Computed values

C-type Y₂O₃, point defect V_Y, charge -2, spin 1/2, on the Y site with 6 O at a mean 2.28 Å, about C1 symmetry, nucleus: O with 3 Y at 2.29 to 2.41 Å, with the most spin / PBEsol on HSE06 geometries (remark: this charge is never the stable one) / Fermi contact hyperfine coupling a_iso of ¹⁷O: -19.6 MHz / oxygen-17 anisotropic hyperfine constant b, defined by A∥ = a + 2b: -86.4 MHz / ¹⁷O quadrupole coupling constant: -10.4 MHz / net unpaired spin inside the atomic Voronoi polyhedron: 0.613 electrons
a free-standing (001) film of 6 cation layers cut from monoclinic (P21/c) Hf0.5Zr0.5O2, Hf and Zr in alternate planes, bare / HSE06 on r²SCAN+rVV10 geometries (remark: not checked against measurements; the k-mesh can miss a band edge) / higher of the two faces' vacuum levels minus the valence band edge energy: 8.03 eV / IE (lower-E_vac face): 7.93 eV / χ (face with higher E_vac): 3.06 eV / electron affinity (E_vac − EC), lower-E_vac surface: 2.97 eV / theoretical bandgap (counting any surface states): 5.0 eV
amorphous oxide with a metal composition of In:Ga:Zn = 2:1:1, H atom (neighbours Zn at 1.93 Å (which has 4 O), In at 2.12 Å (5 O), In at 2.19 Å (5 O); nearest O at 2.81 and 2.84 Å) at an O vacancy holding one H (charge +1; as H on metal; the missing O was bonded to 2 In and 2 Zn; nearest metals Zn at 2.0 Å, In at 2.2 Å, In at 2.2 Å, Zn at 2.5 Å and Zn at 3.5 Å) / r2SCAN meta-GGA (remark: such values missed their lab check, which had only other elements; a learned potential made the glass) / electric quadrupole coupling constant C_Q of the ²H nucleus: -0.021 MHz / quadrupolar asymmetry: 0.55
amorphous Al₂O₃ with 7.2×10¹⁴ OH/cm², bis(tert-butylimido)bis(dimethylamido)molybdenum adsorbed on a full inhibitor layer of aniline (bound by aniline + OH* → C6H6N* + H2O; 4.5 per nm²), less one molecule per cell,, supercell area of 1.11 nm² / r²SCAN+rVV10 (remark: crowded by its periodic images; one patch of a glass that a learned potential made; the slab has a lower form) / shortest H···H distance between the molecule and an inhibitor: 2.25 Å / z-position of the precursor Mo relative to the top heavy atom of the undisturbed layer: 3.3 Å / q_Bader of the adsorbed molecule: -0.01 e
yttrium and scandium co-doped monoclinic ZrO₂ (P21/c) on 6.25% and 6.25% of cation sites respectively, with 3.12% of O sites vacant for charge compensation, zero external stress, random alloy modelled by one Zr₂₈Y₂Sc₂O₆₂ SQS / DFT-LDA / orientationally averaged static dielectric constant, clamped cell: 18.7 / minimum principal static dielectric constant (clamped, constant strain): 16.3 / intermediate principal static dielectric constant at constant strain: 19.1 / largest eigenvalue of the static dielectric tensor at fixed strain: 20.9
Si(100)-(2×1), with one H on each dimer atom, after replacing 6.8 H per nm² by Cl, 1.18 nm² cell / r²SCAN+rVV10 (remark: from a provisional projection) / mean ICOHP per Cl-Si bond, added Cl with 1 Si neighbors: -7.25 eV / avg. Cl-Si bond order from ICOBI, added Cl on 1 Si: 0.91
dissociative attachment of a free electron to AsOCl₃ (gas phase, products AsCl₃⁻ and O) / B2GP-PLYP-D3(BJ)//ωB97X-D3(BJ) (remark: not checked against measurements) / thermochemical threshold at 0 K: 1.20 eV
wurtzite Al0.67Sc0.33N with Y on 2.08% of the cation sites, stress-free, one quasi-random Al31Sc16YN48 cell, single domain / HSE06 hybrid DFT (remark: the same calculation in r2SCAN+rVV10 missed its lab check) / d33: 24.2 pm/V / d31: -8.7 pm/V / d15: -2.4 pm/V / clamped-film piezoelectric coefficient d33,f along c: 12.65 pm/V
the reaction SiH2Cl2* → SiH2Cl* + Cl* on Si-terminated C54-TiSi2(111) precovered with 10.3 Cl per nm², 1.36 nm² cell / optB88-vdW//rev-vdW-DF2 (remark: not checked against measurements; the surface itself rearranges; the layer rearranges into a lower form than its reference; an adsorbed state may be short-lived; the layer has a lower arrangement that the search missed; may include a further rebuilding of the surface) / reaction energy at infinite separation of the adsorbed species: 0.22 eV
wurtzite ZnO with Mg on 33.3% of the cation sites, stress-free, one quasi-random Zn32Mg16O48 cell, uniform polarization reversal through the layered hexagonal structure / r2SCAN meta-GGA (remark: not checked against measurements) / polarization reversal barrier: 59.8 meV per formula unit / energy of the polarization-reversed state with respect to the starting state, for a fixed dopant arrangement: -0.1 meV per formula unit
the aqueous cleavage of the Sn-O bond of Sn(OH)3-OZn(OH)(H2O)2 (a cluster model of an oxide of In, Ga, Zn or Sn, such as IGZO or ITO) by HF, 3 further explicit waters, etchant at 1 mol/L, a path on which the metal first binds the new group / ωB97M-V/SMD//B3LYP-D4 (remark: this method missed its lab check; includes the metal's uptake of water; the metal may hold too few waters; forms with a further bridge, which can be much lower, were left out) / Gibbs free energy of association of the separated reactants into the reactant complex at 25 °C: -112.9 kJ/mol / Gibbs free energy of the first transition state (Sn-F bond formation) relative to the separated reactants at 25 °C: -65.1 kJ/mol / Gibbs energy change at 25 °C from the separated reactants to the first intermediate (bond uncleaved, metal bearing a new group other than water): -136.7 kJ/mol / Gibbs free energy change from the isolated reactants to the second transition state (involving 2 H transfers) at 25 °C: -74.8 kJ/mol / Gibbs energy of the 2nd intermediate with respect to the infinitely separated reactants at 25 °C (bond retained, new group other than water coordinated to the metal): -78.7 kJ/mol / ΔG(TS3, Sn–O cleavage) vs. separated reactants at 25 °C: -74.0 kJ/mol
wurtzite ZnO with 8.33% of the anions replaced by Se, σ = 0, Zn₄₈O₄₄Se₄ supercell / r²SCAN+rVV10 (remark: not checked against measurements) / ε⊥^S (static, E ⊥ c): 9.32 / εzz (static, z ∥ c) at constant strain: 10.50
NiF₂ adsorption on Ni-terminated δ-Ni₂Si(100), axes ordered b < a < c / rev-vdW-DF2 (remark: a pose with a barely broken bond is lower; some starts fell apart, so it may be short-lived) / ΔE_ZPE,ads: 0.02 eV / net charge of the adsorbed species by Bader analysis: -0.95 e / ΔΦ (after minus before adsorption) at one adsorbate per 1.05 nm²: 0.69 eV / highest adsorbate normal-mode frequency (harmonic approximation): 401 cm-1
non-crystalline In-Ga oxide of metal composition In:Ga = 1:5, O atom (bonded to 3 Ga; 3.24 Å from the defect) at interstitial H (charge +1; as a hydroxyl; nearest metals Ga at 2.4 Å, Ga at 2.6 Å, In at 2.7 Å, Ga at 2.9 Å and Ga at 3.6 Å) / HSE06 on r²SCAN geometries (remark: such values missed their lab check; a learned potential made the glass) / electric quadrupole coupling constant C_Q of the O-17 nucleus: 4.73 MHz
amorphous oxide with a metal composition of In:Ga:Zn = 1:3:2, H atom (neighbours Zn at 1.67 Å (which has 4 O), In at 1.82 Å (5 O); nearest O at 2.52 and 2.52 Å) at an O vacancy holding one H (charge -1; as H on metal; the missing O was bonded to 1 In and 2 Ga; nearest metals Ga at 1.5 Å, Ga at 1.7 Å, In at 2.7 Å, Zn at 3.1 Å and In at 3.5 Å) / HSE06 on r²SCAN geometries (remark: such values missed their lab check, which had only other elements; a learned potential made the glass; metals trap two of the electrons, and in HSE06 such forms are almost never as stable as charge +1) / electric quadrupole coupling constant C_Q of the ²H nucleus: 0.058 MHz / quadrupolar asymmetry: 0.64
oxygen vacancy in amorphous InGaZnO₄ (cooling rate 270 K/ps), site average / DD-PBE0 (remark: a learned potential made the glass; not checked against measurements) / lowest vacancy hopping barrier for a single hop in the +2 charge state: 0.68 eV